Computed values

- Y₅Ru₄Ga (P4/mmm), neutral vacant Y site (13-fold site), vs. pure elements, 40 atoms/cell: PBEsol formation energy 3.25 eV
- La₇YCo₃ (P3), neutral antisite Y on the La sublattice (site 3 of 3), vs. pure elements, 33 atoms/cell: mBEEF (remark: doubtful: it includes the strain energy of another functional's geometry) formation energy -0.03 eV
- CoAl2S4 (I41/amd), Hg substituting for Al, 1 in 8: HSE06 (remark: not the ground state; doubtful: the moment doesn't fit the electron count, so bands are partly filled on this k-mesh) theoretical widest gap near the Fermi level 0.873 eV, theoretical gap between filled and empty levels 0.000 eV, net spin moment of the cell 11.75 μB, largest spin moment on one atom 2.561 μB
- willemite-II Si₃N₄, neutral vacant N site, 28-atom supercell: HSE06 theoretical widest gap near the Fermi level 2.506 eV, theoretical gap between filled and empty levels 0.000 eV, net spin moment of the cell 1 μB, largest spin moment on one atom 0.047 μB [measured: undoped Si3N4 (amorphous): band gap = 5.0 eV (stoichiometric)]